Computed values

At the rev-vdW-DF2 level, CCCC adsorbed on Ru/Si-terminated CsCl-type RuSi(110) (remark: the surface itself rearranges) shows a net charge of the adsorbed species by Bader analysis of -2.11 e, an adsorption-induced work function change at a coverage of one adsorbate per 0.97 nm² of -0.18 eV and a top harmonic vibrational frequency of the adsorbed species of 1783 cm⁻¹.

According to GGA-PBEsol, Ta- and N-doped o-HfO₂ (Pca2₁), Ta on 3.12% of cation sites and N on 1.56% of anion sites (stress-free, one quasi-random Hf31TaO63N cell) (remark: not checked against measurements) has a BH of 222 GPa and a GH of 114 GPa.

According to B2GP-PLYP-D3(BJ)//ωB97X-D3(BJ), the gas-phase dissociation MgMe(NH2) → Mg(NH2) + CH3 (remark: not checked against measurements) has a bond dissociation energy at 0 K of 2.66 eV.

According to r²SCAN, an O vacancy near the interface of orthorhombic Hf₀.₅Zr₀.₅O₂(100) on amorphous SiO₂ (1.8 Å into the amorphous SiO2 from interface 1, total charge +1, reaction: Si-H-Si → Si-Si + H on a nearby anion) (remark: one path at one site in one model; only H's modes are counted; not checked against measurements) has a vibrational zero-point term in the forward activation barrier for ¹H of -0.077 eV, a ΔE_ZPE‡ (forward, D) of -0.054 eV, a zero-point energy correction to the reverse barrier for hydrogen of -0.146 eV, a change in reverse barrier height due to zero-point energy, D case of -0.103 eV, a ZPE correction to the reaction energy (H) of 0.069 eV and a reaction-energy shift from zero-point motion for ²H of 0.049 eV.

At the r2SCAN ΔSCF on r2SCAN+rVV10 geometries level, an N atom (bonded to 2 C and Hf; one of 2 alike) of intact adsorbed Hf(NEtMe)4 on pristine (1̄11) facet of m-HfO₂ (coverage 0.76 per nm²) (remark: not checked against measurements) shows a change in N 1s binding energy from its value for N bonded to 2 C and one Hf in tetrakis(ethylmethylamido)hafnium(IV) vapour of -0.53 eV, a N 1s initial-state shift vs. N bonded to 2 C and Hf in TEMAHf vapor of 0.38 eV and a screening contribution to the N 1s binding energy shift with respect to N bound to 2 C and Hf in gaseous TEMAH of -0.91 eV.

At the B2GP-PLYP-D3(BJ)//ωB97X-D3(BJ) level, gaseous IrCl2(NH2) (name: amidodichloroiridium) shows a ΔE_elec(triplet − singlet) of 0.47 eV.

At the r2SCAN+rVV10//rev-vdW-DF2 level, decomposition of adsorbed CH₂NC to adsorbed CH₂ and adsorbed CN on Co/Si-terminated CoSi(100) (remark: not checked against measurements; the slab's lower magnetic state isn't used) shows a reaction energy relative to isolated adsorbed species, without coadsorbate interactions of -0.08 eV.

According to RPBE//rev-vdW-DF2, Mo(NH)Cl5 adsorbed on Mo/N-terminated β-Mo2N(001) (remark: the same calculation in rev-vdW-DF2 missed its lab check; some starts fell apart, so it may be short-lived) has a formation energy w.r.t. Mo(s) + HCl(g) + NH₃(g) + H₂(g) of -3.15 eV.

According to LAK with a full core hole on r2SCAN geometries, a hydroxyl's O at interstitial H (charge +1) in reduced-density amorphous InGaZnO₄ (ρ = 5.53 g cm⁻³) (remark: such values missed their lab check; a learned potential made the glass; some sites aren't minima in HSE06; some sites include a lasting rearrangement of the glass) has a defect-induced shift of the O K-edge XANES centroid for the same atom (mean of 16 sites) of 0.89 eV, a shift in the center of gravity of the O K-edge absorption spectrum relative to the same atom in the defect-free structure, lowest value among 16 sites of 0.58 eV, an O K-edge absorption centroid shift relative to the same atom without the defect, maximum over 16 sites of 1.33 eV and a variability (1 SD) of the shift in the intensity-weighted mean energy of the O K-edge absorption across 16 sites of 0.25 eV.

At the CCSD(T)//ωB97X-D3(BJ) level, gaseous Ir(MeCp) (name: (methylcyclopentadienyl)iridium) (remark: not checked against measurements) shows a VIE of 6.38 eV, an adiabatic IP of 6.23 eV, a vertical electron affinity of 1.09 eV, an adiabatic EA of 1.23 eV and an anion VDE of 1.34 eV.

At the RPBE level, a 6-atom Al cluster on bare ZrN(100) (unreacted with the surface) (remark: the same calculation in r2SCAN+rVV10 missed its lab check) shows an energy of the heaped or upright form less the flat-lying form of 0.35 eV.

According to rev-vdW-DF2, the breakup of adsorbed Al(N(CH₃)₂)F into surface-bound AlF and N(CH₃)₂ fragments on the Al/Ni-terminated (110) face of NiAl (remark: this method missed its lab check) has an activation barrier relative to the adsorbed reactant of 1.06 eV.

At the r2SCAN+rVV10//rev-vdW-DF2 level, CH3F adsorbed on Si-terminated hexagonal MoSi2(10-11) (remark: the same calculation in rev-vdW-DF2 missed its lab check on binding energies) shows a harmonic ΔG_ads at 200 °C, 10 Pa of 0.72 eV, a harmonic ΔG_ads at 300 °C, 10 Pa of 0.91 eV and a harmonic ΔG_ads at 400 °C, 10 Pa of 1.09 eV.

According to CCSD(T)//ωB97X-D3(BJ), the gas-phase ion-pair formation e⁻ + BHI2 → BI2⁺ + H⁻ + e⁻ (remark: not checked against measurements) has a minimum energy thermochemically required for the reaction at 0 K of 10.36 eV.

According to r2SCAN+rVV10, the reaction O-H* + SiMe3(OMe) → O-SiMe3* + MeOH (first ligand exchange) on α-cristobalite SiO2(101) with 4.9 single silanols per nm² (1.63 nm² cell) has a net Bader charge of the reacting H atom at the saddle point of 0.67 e and a net Bader charge of the reacting Si atom at the saddle point of 3.02 e.

At the PBE0-D3(BJ)//ωB97X-D3(BJ) level, an intermediate of the gas-phase ligand exchange Rh(CH2CHCH2)(CO)2 + SiH2Cl2 → RhCl(CO)2 + SiH2ClCH2CHCH2 (singlet, whose only reacting bonds are the old Rh-C and the new Rh-Cl) (remark: not checked against measurements) shows a ΔH(298 K) relative to separated reactants of 19.8 kJ/mol.